DFT results

crystal & system & method & result \\
\hline
solid Ta(C5H15N2Si)2(C6F5N)Cl (C5H15N2Si has SMILES CN(C)[N-][Si](C)(C)C, C6F5N has SMILES [N-2]c1c(F)c(F)c(F)c(F)c1F) & molecular crystal, space group P21/c, 4 formula units per primitive cell & rev-vdW-DF2 & mean Ta-Cl bond length 2.404 Å; mean Ta-N bond length 2.077 Å; shortest intermolecular Cl-H contact 2.78 Å; shortest intermolecular Cl-C contact 3.37 Å; shortest intermolecular F-C contact 3.03 Å \\
Ta4Cl16F4 as a crystalline solid & molecular crystal, SG I-4, 1 f.u./primitive cell & rev-vdW-DF2 & mean Ta-Cl bond length 2.292 Å; mean Ta-F bond length 2.092 Å; shortest intermolecular Cl-Cl contact 3.51 Å; shortest intermolecular Cl-F contact 4.36 Å; shortest intermolecular Ta-Cl contact 4.32 Å \\